{"compound": "Li3Ag3Sb2O8", "space_group": "R3", "method": "WC", "remark": "doubtful: it includes the strain energy of another functional's geometry", "energy of mixing ΔE_mix (reference states: Ag3SbO4 and Li3SbO4, both in space group P-43n) [meV atom⁻¹]": 24.75}